Simulation summary

* aqueous cleavage of the Ti-N bond of Ti(NH2)3-NHTi(NH2)3 (a cluster model of a nitrogen-rich nitride of Ti) by water, hydrolysis pathway, in pure water, 3 extra water molecules treated explicitly: LC-ωPBE-D3(BJ)/SMD//B3LYP-D4 (remark: this method missed its lab check; the change with temperature is unreliable; the metal has fewer neighbors than in many solids, so may react far more easily than its film; the metal may hold too few waters; ωB97M-V's barriers on metals are below measured ones; forms with a further bridge, which can be much lower, were left out) log10 of the Eyring rate per bond in s⁻¹ (80 °C, in pure water) 8.1, log10 of the Eyring rate per bond in s⁻¹ (160 °C, in pure water) 9.0
* bare amorphous InGaZnO4, surface Zn atom (bonded to 3 O, and to N of the adsorbate; 1.6 Å below the adsorbate-free surface's top heavy atom) beside intact adsorbed In(NMe2)3, coverage 0.86 per nm²: r2SCAN ΔSCF on r2SCAN+rVV10 geometries (remark: its lab check passed, but had no case like this; one small patch, and a learned potential made the glass) core-level Zn 2p3/2 binding-energy shift (relative to the substrate's own line) 0.26 eV, initial-state part of the Zn 2p3/2 shift (relative to the substrate's own line) 0.36 eV, final-state (screening) part of the Zn 2p3/2 shift (relative to the substrate's own line) -0.10 eV
* the reaction acac* + HCOOH* → Hacac* + HCOO* on Cu(111), Hacac: acetylacetone (enol), acac: acetylacetonate: r2SCAN+rVV10//rev-vdW-DF2 (remark: not checked against measurements) reaction energy (each species adsorbed separately) -0.33 eV
* an O vacancy with added H near the interface of amorphous HfO2 on amorphous In2O3, 1.0 Å into the amorphous HfO2 from interface 1: HISS (remark: one site in one model; a lower structure may be missing; the passivant doesn't stay bonded at the defect; a nearby site is lower; a lower state of another sort isn't counted; its depth differs with its charge; not checked against measurements) binding energy (positive if bound) relative to a free H atom (Fermi level at the VBM of amorphous In2O3) 6.00 eV, binding energy (positive if bound) relative to a free H atom (Fermi level at mid-gap of amorphous In2O3) 4.52 eV, binding energy (positive if bound) relative to a free H atom (Fermi level at the CBM of amorphous In2O3) 3.04 eV
* the reaction AlH(acac)* → AlH* + acac* on Al/Ir-terminated IrAl(110), acac: acetylacetonate: RPBE//rev-vdW-DF2 (remark: this method puts whole depositions too far uphill; a bond is so stretched that an adsorbate may be little more than its pieces) reaction energy (each species adsorbed separately) 2.38 eV
* the reaction Co(CO)3(NO)* → Co(CO)2(NO)* + CO* on Si-terminated CoSi2(111) precovered with 16.1 Si per nm², 1.12 nm² cell: rev-vdW-DF2 (remark: this method puts whole depositions too far uphill) reaction energy (each species adsorbed separately) 0.62 eV
* a-In–Ga–Zn–O with cation ratio In:Ga:Zn = 2:1:1, O atom (bonded to 2 In and 1 Zn at 1.88 to 2.07 Å), quenched structure 5, no defects: HSE06 on r2SCAN geometries (remark: such values missed their lab check; a learned potential made the glass) quadrupole coupling C_Q of ¹⁷O 5.02 MHz
* initially clean m-HfO2(-111) after O → 2 F exchange at 6.9 O sites per nm², reaction O(surface) + 2 HF(g) → 2 F(surface) + H2O(g), 1.31 nm² supercell: rev-vdW-DF2//r2SCAN+rVV10 (remark: not checked against measurements) mean reaction energy (from zero up to this coverage) -1.64 eV, mean reaction energy (from 5.3 per nm² up to this coverage) -1.20 eV
* Zr-substituted perovskite SrTiO3 (1 Zr on Ti sites per 4 formula units), strained (001) film lattice-matched in plane to LaNiO3, P4 space group, indexed on the pseudocubic cell with a ≤ b: LDA (remark: not checked against measurements; for one orientation of the dopants) lattice constant a 3.759 Å, lattice constant b 3.759 Å, lattice constant c 4.071 Å, volume per formula unit 57.52 Å³, mean bond angle at the anions that join octahedra 164.0 degrees
* polar orthorhombic (Pca21) Hf0.5Zr0.5O2 with Ca on 3.12% of the cation sites and compensating vacancies on 1.56% of the O sites, (111) thin film, 0% epitaxial strain, one Zr16Hf15CaO63 SQS supercell, lowest unconstrained path found for ferroelectric switching of 32 f.u.: HSE06 on r2SCAN+rVV10 geometries calculated band gap (at the transition state) 5.58 eV
* As-doped 3C-SiC (F-43m) with 6.25% of the Si sites substituted (3.0×10²¹ cm⁻³), neutral dopants arranged periodically, fixed undoped r2SCAN cell, without spin-orbit interaction: HSE06 on r2SCAN geometries (remark: not checked against measurements) Fermi level above the conduction band edge (undoped host with as many electrons in rigid bands) 0.983 eV, density of states at the Fermi level (undoped host with as many electrons in rigid bands) 5.4e+21 per eV per cm³
* reaction Ru(CH2CHCH2)2(cod)* → Ru(cyclo[CCH2CH2CHCHCH2CH2CH])(CH2CHCH2)2* + H* on Ru(0001), cod: 1,5-cyclooctadiene: optB88-vdW//rev-vdW-DF2 (remark: this method puts whole depositions too far uphill) reaction energy (each species adsorbed separately) -1.92 eV
* fluorinated w-ZnO(10-10) (11.9 F/nm²), reaction Zn(tfac)2* → Zn vacancy + Zn(tfac)2(g) (tfac = trifluoroacetylacetonate) at a top Zn atom (originally bonded to 4 F and 1 O), 1.34 nm² supercell: r2SCAN+rVV10 (remark: not checked against measurements; the surface is metastable, as it has a lower form) desorption energy of the etch product 2.63 eV
* H2O adsorbed on Ir(111), with a quarter layer of O in fcc hollows (2×2), coverage 0.98 per nm², intact: RPBE (remark: not checked against measurements) adsorption energy (negative if bound) -0.25 eV
* Pd in place of one Al atom 5.8 Å below the Al-terminated RuAl(100) surface: RPBE on rescaled rev-vdW-DF2 geometries (remark: the same calculation in rev-vdW-DF2 missed its lab check on pure metals) substitution energy (Pd taken from solid Pd, Al returned to solid Al) 2.26 eV
* gaseous AlH(OH), name: hydrido(hydroxo)aluminium: ωB97X-D3(BJ) Hirshfeld charge on the Al atom 0.39 e, Hirshfeld charge on the lone H on the central Al -0.14 e, Hirshfeld charge on the hydroxo ligand -0.24 e, Hirshfeld spin population on the Al atom 0.80, Hirshfeld spin population on the lone H on the central Al 0.13, Hirshfeld spin population on the hydroxo ligand 0.08